Simulation summary

Crystal; Space group; Case; Functional; Remark; Result
diamond cubic Si; Fd-3m; Fe on Si's site, charge +1, spin 3/2, about Cs symmetry, nucleus: Si with 4 Si at 2.36 to 2.38 Å, 3.8 Å from the atom with the most spin, mean of 2 alike; r2SCAN on HSE06 geometries; "not fully relaxed; another electronic state than HSE06's; may be spin-contaminated; sensitive to the k-mesh"; net spin within the atom's Voronoi cell 0.001 electrons
β-silicon nitride; -; Si-O pair (Si_N–O_i), charge 0, spin 1/2, on the N site with 3 Si at a mean 1.74 Å, about C1 symmetry, nucleus: Si with 4 N at 1.71 to 1.74 Å, 3.44 Å from the atom with the most spin; PBEsol on HSE06 geometries; this charge is never the stable one; net spin within the atom's Voronoi cell 0.003 electrons
monoclinic hafnium oxide; P21/c, No. 14; C-F pair (C_O–F_O), charge +2, spin 1/2, on the O site with 3 Hf at a mean 2.08 Å and the O site with 3 Hf at a mean 2.08 Å, about C1 symmetry, nucleus: Hf with 5 O at 2.09 to 2.16 Å, 1 C at 2.20 Å and 1 F at 2.25 Å, 2.2 Å from the atom with the most spin; HSE; -; "net spin within the atom's Voronoi cell 0.029 electrons; site-projected net spin of p character (PAW sphere) 0.002 electrons; d contribution to the site's PAW-sphere spin magnetisation 0.019 electrons"
4H-silicon carbide; -; Ge-H pair (Ge_Si–H_i), 4H polytype, charge 0, spin 1/2, on the quasi-cubic site of Si, about Cs symmetry, nucleus: Si with 4 C at 1.87 to 1.89 Å, 3.97 Å from the atom with the most spin, mean of 2 alike; DD-PBE0 on HSE06 geometries; this charge is never the stable one; net spin within the atom's Voronoi cell 0.016 electrons
α-quartz silica; P3221, No. 154; vacancy-H pair (Va_Si–H_i), charge 0, spin 1/2, about C1 symmetry, nucleus: Si with 4 O at 1.60 to 1.62 Å, 3.6 Å from the atom with the most spin; PBEsol on HSE06 geometries; -; net spin within the atom's Voronoi cell 0.000 electrons
monoclinic ZrO2; P21/c; interstitial Zr, charge -1, spin 1/2, about C1 symmetry, nucleus: Zr with 7 O at 2.04 to 2.29 Å, 3.37 Å from the atom with the most spin; r2SCAN on HSE06 geometries; -; net spin within the atom's Voronoi cell 0.013 electrons
zincblende Si0.5Ge0.5; -; C-vacancy pair (C_Si–Va_Si), an ordered alloy, charge +1, spin 1/2, about Cs symmetry, nucleus: Ge with 1 C at 2.08 Å and 3 Si at 2.44 Å, 3.41 Å from the atom with the most spin; DD-PBE0 on HSE06 geometries; sensitive to the k-mesh; net spin within the atom's Voronoi cell 0.018 electrons
aluminum nitride; -; Cl dopant on a N site (Cl_N), charge -1, spin 1/2, about Cs symmetry, nucleus: Al with 4 N at 1.87 to 1.90 Å, 5.22 Å from the atom with the most spin, mean of 2 alike; PBEsol on HSE06 geometries; -; net spin within the atom's Voronoi cell 0.003 electrons
ordered Hf0.5Zr0.5O2; Pc, No. 7; vacancy-vacancy pair (Va_Hf–Va_O), polar orthorhombic phase, Hf and Zr in alternate (001) planes, charge -3, spin 1/2, on the O site with 2 Hf and 1 Zr at a mean 2.11 Å, about C1 symmetry, nucleus: Hf with 6 O at 2.02 to 2.23 Å, 3.54 Å from the atom with the most spin; r2SCAN on HSE06 geometries; -; net spin within the atom's Voronoi cell 0.202 electrons